First-principles data

According to PBEsol, AlCoMn [P4/nmm, No. 129] has a lowest optical phonon at the zone centre (negative if imaginary) of 153.7 cm⁻¹. According to WC, Al2Ga2AsN3 [P3m1, No. 156] has a theoretical band gap of 0.00 eV. At the LDA level, SnPb4Te5 [R-3m, No. 166] shows a theoretical smallest direct gap of 0.545 eV. As measured, Pb0.8Sn0.2Te (alloy, Fm-3m) has a band gap of 0.21 eV (300 K, p-type, near-surface region, from extrapolation of capacitance curve, electrolyte capacitance-voltage). At the PBEsol level, Pb4SSeTe2 [R3m, No. 160] shows a formation energy of -0.28 eV/atom. According to HSE06, Ga3Os [P4_2/mnm, No. 136] has a theoretical band gap of 1.18 eV. At the PBEsol level, Nb2Li2Se3S [P3m1, No. 156] shows an electron effective mass of 0.50 m_e. According to PET-OMat-S (machine-learned potential), B7N2P4As [R3m, No. 160] has a bulk modulus of 170 GPa. At the ωB97X level, CdI2-type SiS2 (uniaxial [11-20] strain of +0.5%) shows a theoretical band gap of 6.83 eV. At the PBEsol level, Al4InN5 [Imm2, No. 44] (remark: without LO-TO splitting) shows a highest zone-center phonon of 768 cm-1. At the r2SCAN+D3(BJ) level, CdI2-type VI2 [P-3m1] (+1.5% uniaxial strain along [1-100]) (remark: without LO-TO splitting) shows a highest zone-center phonon of 206 cm-1. At the LDA level, Rh2CoNi [C2/m] shows a density of states within about 0.2 eV of the Fermi level of 1.617 states/eV per atom, a mean Fermi velocity of 3.012 10⁵ m/s, a spin polarisation near the Fermi level of -10.34 % and a largest spin moment on one atom of 1.675 μB. According to r2SCAN, IrBa2H5 [I4mm, No. 107] has a formation energy of -0.67 eV/atom. At the HSE06 level, Ti3Ta2Ge [R-3m, No. 166] shows a theoretical band gap of 0.00 eV. At the SevenNet-l3i5 (machine-learned potential) level, BaIrF6 [R-3m] shows a lowest optical phonon at the zone centre (negative if imaginary) of 11.91 cm⁻¹. According to r2SCAN, TiScN2 [R-3m, No. 166] has a density of states within about 0.2 eV of the Fermi level of 0.322 states/eV per atom, a mean Fermi velocity of 5.815 10⁵ m/s, a Drude plasma energy (mean over directions) of 5.712 eV, a Drude plasma energy (in the basal plane) of 5.767 eV, a Drude plasma energy (along c) of 5.601 eV and a resistivity times mean free path, ρλ (mean over directions) of 9.736 10⁻¹⁶ Ω m². At the PET-MAD-S 1.6 (machine-learned potential) level, Ag2Ba2SeTeF2 [P4mm, No. 99] (under biaxial strain of +3% in the (100) plane) shows a volume of 24.8 Å³/atom.